DFT results

| Compound | Symmetry | Theory | Remark | Result |
|---|---|---|---|---|
| Y$_{5}$Zr$_{4}$Co$_{4}$ | I4/m | DFT-r2SCAN | - | elastic constant C$_{16}$ -5.0 GPa |
| AlPSe$_{4}$ | C2/c | r²SCAN+rVV10 | - | elastic constant C$_{46}$ -0.5 GPa |
| Na$_{2}$Co$_{2}$(C$_{2}$O$_{4}$)$_{3}$·2H$_{2}$O | P2$_{1}$/c | r²SCAN+U+rVV10 | - | elastic constant C$_{11}$ 114 GPa; elastic constant C$_{12}$ 38.5 GPa; elastic constant C$_{13}$ 19.1 GPa; elastic constant C$_{22}$ 67.0 GPa; elastic constant C$_{23}$ 22.9 GPa; elastic constant C$_{33}$ 32.1 GPa |
| GaCrSnO6 | P42nm | r²SCAN+U | - | elastic constant C$_{11}$ 258 GPa; elastic constant C$_{12}$ 169 GPa; elastic constant C$_{13}$ 158 GPa; elastic constant C$_{33}$ 431 GPa; elastic constant C$_{44}$ 107 GPa; elastic constant C$_{66}$ 194 GPa |
| Ba$_{2}$PdAu | P2$_{1}$/m | DFT-r2SCAN | - | elastic constant C$_{46}$ 0.2 GPa |
| Pt$_{2}$HfAl | P6$_{3}$/mmc | DFT-r2SCAN | - | elastic constant C$_{11}$ 317 GPa; elastic constant C$_{12}$ 158 GPa; elastic constant C$_{13}$ 128 GPa; elastic constant C$_{33}$ 338 GPa; elastic constant C$_{44}$ 70.3 GPa |
| calcium phosphide | C2/m | r²SCAN+rVV10 | - | elastic constant C$_{44}$ 21.1 GPa; elastic constant C$_{55}$ 22.7 GPa; elastic constant C$_{66}$ 35.2 GPa; elastic constant C$_{15}$ 10.0 GPa; elastic constant C$_{25}$ 3.6 GPa; elastic constant C$_{35}$ -1.5 GPa |
| La$_{3}$FeSn$_{3}$ | C2/m | DFT-r2SCAN | - | elastic constant C$_{44}$ 46.9 GPa; elastic constant C$_{55}$ 25.0 GPa; elastic constant C$_{66}$ 36.6 GPa; elastic constant C$_{15}$ -2.6 GPa; elastic constant C$_{25}$ 1.3 GPa; elastic constant C$_{35}$ 3.8 GPa |
| ZrMoN | P4/nmm | DFT-r2SCAN | - | elastic constant C$_{11}$ 475 GPa; elastic constant C$_{12}$ 144 GPa; elastic constant C$_{13}$ 155 GPa; elastic constant C$_{33}$ 455 GPa; elastic constant C$_{44}$ 118 GPa; elastic constant C$_{66}$ 185 GPa |
| Hf$_{2}$FeSi | Cmcm | DFT-r2SCAN | - | elastic constant C$_{44}$ 94.1 GPa; elastic constant C$_{55}$ 123 GPa; elastic constant C$_{66}$ 78.9 GPa |
| TiCo$_{6}$P$_{4}$ | P$\bar{6}$m2 | DFT-r2SCAN | - | elastic constant C$_{11}$ 394 GPa; elastic constant C$_{12}$ 154 GPa; elastic constant C$_{13}$ 155 GPa; elastic constant C$_{33}$ 385 GPa; elastic constant C$_{44}$ 88.5 GPa |
| CuCd(SeO$_{3}$)$_{2}$ | P2$_{1}$/c | DFT-r2SCAN | - | elastic constant C$_{44}$ 16.4 GPa; elastic constant C$_{55}$ 22.8 GPa; elastic constant C$_{66}$ 14.2 GPa; elastic constant C$_{15}$ 1.3 GPa; elastic constant C$_{25}$ 6.5 GPa; elastic constant C$_{35}$ -1.1 GPa |
| orthorhombic barium vanadium sulfide | Cmc2$_{1}$ | DFT-r2SCAN | elastically unstable | elastic constant C$_{44}$ 3.7 GPa; elastic constant C$_{55}$ -8.9 GPa; elastic constant C$_{66}$ 23.2 GPa |
| Bi$_{2}$CuMnO$_{6}$ | C2 | r²SCAN+U | - | elastic constant C$_{46}$ -3.4 GPa |
| Sr3GaAlGe2 | Imm2 | DFT-r2SCAN | - | elastic constant C$_{11}$ 115 GPa; elastic constant C$_{12}$ 15.9 GPa; elastic constant C$_{13}$ 20.1 GPa; elastic constant C$_{22}$ 81.2 GPa; elastic constant C$_{23}$ 22.8 GPa; elastic constant C$_{33}$ 92.5 GPa |
| BaIr$_{2}$ | P6/mmm | DFT-r2SCAN | - | elastic constant C$_{11}$ 212 GPa; elastic constant C$_{12}$ 148 GPa; elastic constant C$_{13}$ 41.7 GPa; elastic constant C$_{33}$ 119 GPa; elastic constant C$_{44}$ 24.9 GPa |
| Dy$_{3}$ReO$_{7}$ | C222$_{1}$ | DFT-r2SCAN | - | elastic constant C$_{44}$ 98.2 GPa; elastic constant C$_{55}$ 83.1 GPa; elastic constant C$_{66}$ 70.3 GPa |
| FeNiPt4 | Cmmm | DFT-r2SCAN | - | elastic constant C$_{11}$ 344 GPa; elastic constant C$_{12}$ 194 GPa; elastic constant C$_{13}$ 205 GPa; elastic constant C$_{22}$ 322 GPa; elastic constant C$_{23}$ 191 GPa; elastic constant C$_{33}$ 341 GPa |
| LaCoSi2 | R-3m | DFT-r2SCAN | - | elastic constant C$_{11}$ 231 GPa; elastic constant C$_{12}$ 97.1 GPa; elastic constant C$_{13}$ 67.3 GPa; elastic constant C$_{33}$ 185 GPa; elastic constant C$_{44}$ 75.1 GPa; elastic constant C$_{14}$ 36.8 GPa |
| MgFeGe$_{2}$O$_{6}$ | C2/c | r²SCAN+U | - | elastic constant C$_{11}$ 226 GPa; elastic constant C$_{12}$ 86.7 GPa; elastic constant C$_{13}$ 84.1 GPa; elastic constant C$_{22}$ 205 GPa; elastic constant C$_{23}$ 95.9 GPa; elastic constant C$_{33}$ 256 GPa |
| C$_{7}$H$_{8}$O$_{9}$PbS | P$\bar{1}$ | r²SCAN+rVV10 | - | elastic constant C$_{44}$ 15.8 GPa; elastic constant C$_{55}$ 9.2 GPa; elastic constant C$_{66}$ 21.3 GPa; elastic constant C$_{14}$ 1.8 GPa; elastic constant C$_{15}$ -2.6 GPa; elastic constant C$_{16}$ -7.4 GPa |
| YPdPt$_{2}$ | P4/mmm | DFT-r2SCAN | - | elastic constant C$_{11}$ 227 GPa; elastic constant C$_{12}$ 143 GPa; elastic constant C$_{13}$ 137 GPa; elastic constant C$_{33}$ 231 GPa; elastic constant C$_{44}$ 84.5 GPa; elastic constant C$_{66}$ 91.2 GPa |
| CaIrGeSi2 | I4mm | DFT-r2SCAN | - | elastic constant C$_{11}$ 139 GPa; elastic constant C$_{12}$ 92.9 GPa; elastic constant C$_{13}$ 88.7 GPa; elastic constant C$_{33}$ 199 GPa; elastic constant C$_{44}$ 46.2 GPa; elastic constant C$_{66}$ 46.2 GPa |
| ordered In$_{0.75}$Ga$_{0.25}$Sn | P4/mmm | DFT-r2SCAN | - | elastic constant C$_{11}$ 51.6 GPa; elastic constant C$_{12}$ 50.2 GPa; elastic constant C$_{13}$ 40.9 GPa; elastic constant C$_{33}$ 57.6 GPa; elastic constant C$_{44}$ 13.5 GPa; elastic constant C$_{66}$ 3.3 GPa |
| Ti12TaSn3 | Pmmm | DFT-r2SCAN | - | elastic constant C$_{44}$ 45.1 GPa; elastic constant C$_{55}$ 51.4 GPa; elastic constant C$_{66}$ 50.8 GPa |
| BaRuAl3 | Pm-3m | DFT-r2SCAN | - | elastic constant C$_{11}$ 204 GPa; elastic constant C$_{12}$ 16.2 GPa; elastic constant C$_{44}$ 36.4 GPa |
| KCN7 | P21/c | DFT-r2SCAN | - | elastic constant C$_{46}$ -2.8 GPa |
| YSc5Al4 | P4/mmm | DFT-r2SCAN | - | elastic constant C$_{11}$ 94.5 GPa; elastic constant C$_{12}$ 50.3 GPa; elastic constant C$_{13}$ 61.4 GPa; elastic constant C$_{33}$ 86.9 GPa; elastic constant C$_{44}$ 75.5 GPa; elastic constant C$_{66}$ 71.0 GPa |
| KAl2(PO4)2F·4H2O | Pba2 | r²SCAN+rVV10 | - | elastic constant C$_{11}$ 112 GPa; elastic constant C$_{12}$ 57.9 GPa; elastic constant C$_{13}$ 18.5 GPa; elastic constant C$_{22}$ 119 GPa; elastic constant C$_{23}$ 36.7 GPa; elastic constant C$_{33}$ 103 GPa |
| XeF4 | P21/c | r²SCAN+rVV10 | - | elastic constant C$_{11}$ 27.5 GPa; elastic constant C$_{12}$ 15.1 GPa; elastic constant C$_{13}$ 11.7 GPa; elastic constant C$_{22}$ 28.7 GPa; elastic constant C$_{23}$ 15.4 GPa; elastic constant C$_{33}$ 23.2 GPa |
| Pd3Pt3Cu2 | Pmmm | DFT-r2SCAN | - | elastic constant C$_{44}$ 85.2 GPa; elastic constant C$_{55}$ 100 GPa; elastic constant C$_{66}$ 76.6 GPa |
| HgPdP$_{2}$O$_{7}$ | C2/c | DFT-r2SCAN | - | elastic constant C$_{44}$ 62.2 GPa; elastic constant C$_{55}$ 42.0 GPa; elastic constant C$_{66}$ 14.1 GPa; elastic constant C$_{15}$ 17.3 GPa; elastic constant C$_{25}$ 23.1 GPa; elastic constant C$_{35}$ 37.7 GPa |